Simulation summary

compound  space group  system  functional  result
monoclinic InBiRb<sub>2</sub>F<sub>6</sub>  C2/m  -  DFT-r2SCAN  energy of formation -2.63 eV per atom
orthorhombic As<sub>2</sub>TeSe<sub>2</sub>  Cmc2<sub>1</sub>  start: r²SCAN  G0W0@r2SCAN  least direct gap by G0W0 from r2SCAN 1.97 eV; excess of the least direct gap over the band gap by G0W0 from r2SCAN 0.11 eV
K2Na2O(O2)  Immm  -  r2SCAN+rVV10  net moment 0.00 μB per atom
triclinic (C<sub>5</sub>H<sub>6</sub>S<sub>4</sub>Br)<sub>2</sub>(Br<sub>2</sub>)(Br<sub>3</sub>)<sub>2</sub>  P-1  -  r2SCAN+D4  net moment 0.00 μB per atom